DFT results

compound & system & method & remark & result \\
\hline
hydroxylated monoclinic HfO2(001), with 7.6 bridging OH per nm² & C atom (in C5HF6O2; bonded to O and 2 C; one of 2 alike) of reacted hexafluoroacetylacetone (enol) (split into C5HF6O2 (on Hf) and H (on O)), coverage 0.95 per nm² & HSE06 ΔSCF on r²SCAN+rVV10 geometries & not checked against measurements; other products may be lower; less sure, as electrons probably drifted into a level that the hole pulls down & core-level C 1s binding-energy shift (relative to C bonded to O and 2 C in gaseous Hhfac, a mean over 2 such atoms) -1.78 eV \\
silanol-terminated SiO$_2$ (α-cristobalite, (101) face) with 4.9 single ≡Si–OH sites per nm² & C atom (in C5H14OSbSeSi; bonded to 3 H and Si; one of 3 alike) of the adsorbed product of the step O-Sb(OEt)2* + Se(SiMe3)2 → O-Sb(OEt)(Se(SiMe3))* + SiMe3(OEt) (earlier: Sb(OEt)3 binds at O-H and loses OEt as EtOH), coverage 0.61 per nm² & HSE06 ΔSCF on r²SCAN+rVV10 geometries & not checked against measurements; the product may have lower forms; less sure, as electrons probably drifted into a level that the hole pulls down & core-level C 1s binding-energy shift (relative to C bonded to 3 H and Si in gaseous Se(SiMe3)2) 0.04 eV \\
clean 4H-SiC (11$\bar{2}$0) & C atom (bonded to 3 H and C) of intact adsorbed acetic acid, coverage 0.93 per nm² & HSE06 ΔSCF on r²SCAN+rVV10 geometries & not checked against measurements; at best metastable, as a reacted form is lower & core-level C 1s binding-energy shift (relative to C bonded to 3 H and C in gaseous AcOH) -1.54 eV \\
bare Ru(0001) & C atom (bonded to H and 2 C, and to Ru of the surface) of intact adsorbed 2,2,6,6-tetramethyl-3,5-heptanedione (enol), coverage 0.63 per nm² & RPBE ΔSCF on r²SCAN+rVV10 geometries & not checked against measurements & core-level C 1s binding-energy shift (relative to C bonded to H and 2 C in gaseous Hthd, after adding the adsorbate-free surface's work function) -0.53 eV \\
amorphous Al$_2$O$_3$ with a surface OH density of 7.2 nm⁻² & C atom (bonded to 2 H, N and C; one of 2 alike) of intact adsorbed SiH3(NEt2), coverage 0.90 per nm² & HSE06 ΔSCF on r²SCAN+rVV10 geometries & not checked against measurements; one small patch, and a learned potential made the glass; the surface is metastable, as it has a lower form & core-level C 1s binding-energy shift (relative to C bonded to 2 H, N and C in gaseous SiH3(NEt2)) -0.19 eV \\
bare, unpassivated ($\bar{1}$11) surface of the monoclinic polymorph of ZrO$_2$ & C atom (bonded to 3 F and C; one of 2 alike) of intact adsorbed hexafluoroacetylacetone (enol), coverage 0.75 per nm² & HSE06 ΔSCF on r²SCAN+rVV10 geometries & not checked against measurements; at best metastable, as a reacted form is lower & core-level C 1s binding-energy shift (relative to C bonded to 3 F and C in gaseous Hhfac, a mean over 2 such atoms) -1.66 eV \\
a-Si$_3$N$_4$ with 4.3 NH$_2$/nm² and 4.3 NH/nm² & C atom (in a molecule with no bond to the surface; bonded to H, 2 C and Ru; one of 8 alike) of intact adsorbed Ru(EtCp)2, coverage 0.86 per nm² & HSE06 ΔSCF on r²SCAN+rVV10 geometries & not checked against measurements; one small patch, and a learned potential made the glass; the surface is metastable, as it has a lower form & core-level C 1s binding-energy shift (relative to C bonded to H, 2 C and Ru in gaseous Ru(EtCp)2, a mean over 8 such atoms) -0.90 eV \\